orthorhombic Bi1 Br1 S1 (Pmmn)
functional: HSE06+D3
magnetic moment per atom: 0.0 μB per atom

tetragonal Ag2 Ba1 Mg2 (I4/mmm)
functional: DFT (r2SCAN)
magnetic moment per atom: 0.0 μB per atom